* nitrided SiO2 on the polar faces of 4H-SiC, interstitial H (charge +1; 1.4 Å into the amorphous SiO2 from the interface at the Si face (0001) of 4H-SiC; nearest its centre are H at 0.0 Å, O at 1.0 Å and Si at 2.4 Å) in a stack: PBEsol on HSE06 geometries (remark: atoms' shifts narrowly missed their lab check; one small model of the interface) defect-induced C 1s core-level binding-energy shift without final-state effects, for an individual atom 3.0 Å from the defect centre 0.62 eV, defect-induced N 1s core-level binding-energy shift without final-state effects, for an individual atom 3.1 Å from the defect centre 0.83 eV, defect-induced Si 2p core-level binding-energy shift without final-state effects, for an individual atom 3.2 Å from the defect centre 0.52 eV, defect-induced C 1s core-level binding-energy shift without final-state effects, for an individual atom 3.2 Å from the defect centre 0.69 eV, defect-induced Si 2p core-level binding energy shift (initial-state approximation, single atom at 3.3 Å from the defect centre, lower-valued of 2 groups there) 0.54 eV, change in Si 2p binding energy on introducing the defect (initial-state model, single atom, higher in value of 2 kinds of site 3.3 Å from the defect centre) 0.61 eV